DFT results

compound	symmetry	functional	mean atomic volume [Å³/atom]
CaMg$_{4}$O$_{5}$	C2/m	HSE06	10.2
Fe$_{3}$Ni	P4$_{2}$/mmc	r²SCAN	11.6